Computed values

DFT-r2SCAN run on tetragonal Y5Co2Ag [I4/mcm, No. 140] finished: formation enthalpy = -0.10 eV atom⁻¹
r2SCAN+rVV10 run on monoclinic MnTeS [P2/m, No. 10] finished: g(EF) = 0.30 per eV per atom
r2SCAN+rVV10 shifted to the HSE06 gap run on Sb(SH)S [Pnma] finished: calculated E_onset − Eg = 0.38 eV, direct absorption onset at α = 10 μm⁻¹ = 2.95 eV, direct-transition absorption coefficient α(589 nm) = 0.00 per μm, limiting efficiency of a 0.5-micrometre-thick solar cell based on the direct absorption spectrum = 6.4 %
GW (G0W0 from r2SCAN) run on orthorhombic ZnSiAsP [I212121, No. 24] finished: calculated minimum direct band gap = 2.01 eV, QP weight at the VBM = 0.78, quasiparticle weight at the conduction band minimum = 0.80, calculated band gap with SOC = 1.92 eV, calculated minimum vertical band gap in the presence of SOC = 1.98 eV